Crystal	Space group	System	Method	Remark	Result
Ti7NbN8	R-3m, no. 166	H(N) (site 2 of 4), 12.5% H	PBEsol	-	average DOS within approximately ±0.4 eV of the Fermi level 0.381 states/eV per atom
(11-20)-oriented CuO2Br surface	R-3m, no. 166	6.3 Å film	HSE06	doubtful	work function φ 6.30 eV
(001)-oriented YNiIn2 surface	Cmcm, no. 63	10.9 Å film	r2SCAN	-	mean nearest-neighbour distance 2.733 Å; separation of the film's two opposite outermost atomic planes 10.17 Å; minimum nearest-neighbour distance 2.623 Å
Ti2VGe6	C222, no. 21	neutral Va(Ge) (next to 5 Ge, 4 Ti and 1 V), 36-atom cell, from the pure elements	vdW-DF3-opt2	doubtful: it includes the strain energy of another functional's geometry	E_f 1.87 eV